compound & space group & case & theory & result \\
\hline
Bi$_2$B$_3$Br$_3$ & No. 140 & - & r2SCAN+rVV10 & volume per atom 27.3 Å^3/atom \\
lanthanum thorium germanide La$_5$Th$_3$Ge$_6$ & No. 38 & - & r2SCAN & formation energy per atom -0.78 eV atom⁻¹ \\
ordered Nd$_2$Te$_{0.5}$Se$_{2.5}$ & No. 82 & - & r2SCAN & shear modulus G 31 GPa; Young's modulus of elasticity 80 GPa \\
ordered Ge$_{0.0625}$Si$_{0.9375}$C & No. 6 & - & r2SCAN+rVV10 & formation energy per atom -0.28 eV atom⁻¹ \\
lithium thallium cadmium telluride LiTlCd$_2$Te$_4$ & No. 121 & - & an optimally tuned hybrid with spin-orbit coupling & theoretical band gap E$_g$ 1.31 eV \\
Cm$_3$TaO$_7$ & No. 63 & - & r2SCAN+rVV10 & formation energy per atom -3.53 eV atom⁻¹ \\
MgSc$_8$(SH)$_6$S$_{10}$ & No. 5 & - & r2SCAN & formation energy per atom -1.53 eV atom⁻¹ \\
barium platinum silicide BaPtSi & No. 198 & - & r2SCAN & shear modulus G 31 GPa; Young's modulus of elasticity 83 GPa \\
lanthanum niobium vanadium oxide La$_2$NbVO$_6$ & No. 14 & - & r2SCAN & net spin moment 0.20 μB per atom \\
delafossite YCuO$_2$ & No. 166 & - & the study of doping limits (r2SCAN, against HSE06's band edges) & p-type Fermi level limit above E$_v$ -0.04 eV \\
KBa7Ir4Ta4O24 & P-43m & - & r2SCAN & volume per atom 13.2 Å^3/atom \\
ordered SnTe$_{0.25}$Se$_{0.75}$ & No. 198 & (100) slab & r2SCAN+rVV10 & surface energy 0.36 J m⁻² \\
Ta-Fe-Al compound TaFeAl & No. 74 & - & r2SCAN & bulk modulus B$_0$ 181 GPa \\
GdY7Si8O28 & P2 & - & r2SCAN & volume per atom 13.1 Å^3/atom \\
actinium iron aluminum oxide Ac$_2$FeAlO$_6$ & No. 225 & - & HSE06 & theoretical smallest direct gap 3.58 eV; ρ 8.80 g/cm³; formation energy with respect to competing phases 15 meV/atom \\
Ti2SiC & P63/mmc & elements: metals & r2SCAN & minimum swap energy ΔE$_{swap}$ over pairs of unlike atoms 3.56 eV \\